According to r2SCAN+rVV10, Cd3GaSb3 [Cc] has a formation energy per atom of 0.0 eV atom⁻¹.
At the GGA-PBE level, Mn2LiGe [F-43m, no. 216] shows a density of 6.24 g/cm³, an energy above the convex hull of competing phases of 61 meV/atom, an atomisation energy per atom of 3.41 eV atom⁻¹ and a Fermi-level density of states of 0.49 per eV per atom.
At the r²SCAN level, SnMnN2 [I-42d, no. 122] shows a cell volume per atom of 14 Å³ per atom.
At the r²SCAN level, BiCaF7 [Pmmn, no. 59] shows a density of 4.38 g/cm³, an energy above the convex hull of competing phases of -47 meV/atom and an atomisation energy per atom of 3.92 eV atom⁻¹.